[PBEsol] rubidium yttrium scandium selenide (Rb2YScSe4) (space group P2/m, #10), Zr_Sc center, 1 in 4: calculated maximum gap around the Fermi energy = 1.323 eV, calculated HOMO-LUMO gap = 0.000 eV
[PBEsol] Pr2Pt2In (space group P4/mbm), (100) surface, 7.7 Å film: surface energy = 1.40 J/m²
[PBEsol] Ruddlesden-Popper Ba2ZrO4, Ca_Ba center, 1 in 10: calculated maximum gap around the Fermi energy = 3.060 eV, calculated HOMO-LUMO gap = 3.060 eV
[EV93] Ba2H3Br (space group P-3m1, #164), S_Br center, 1 in 9 (remark: doubtful: the k-mesh, or the interpolation on it, may be too coarse): calculated maximum gap around the Fermi energy = 2.891 eV